Computed values

| Compound | Case | Functional | Shortest Ba-N distance to the leaving ligand in the reactant [Å] | Longest Ba-N distance to the leaving ligand in the reactant [Å] | Total Wiberg-Mayer bond order to the leaving ligand | Bader charge on the leaving ligand in the reactant [e] | Electronic dissociation energy to unrelaxed fragments [kJ/mol] |
|---|---|---|---|---|---|---|---|
| gas-phase reaction Ba(nacnac)2 → Ba(nacnac) + nacnac | nacnac: N,N'-dimethyl-2,4-pentanediiminato | PBE0-D3(BJ) | 2.589 | 2.664 | 0.30 | -0.79 | 406 |
| the gas-phase reaction Ba(Me-amd)2 → Ba(Me-amd) + Me-amd | Me-amd: N,N'-dimethylacetamidinato | PBE0-D3(BJ) | 2.630 | 2.651 | 0.31 | -0.81 | 391 |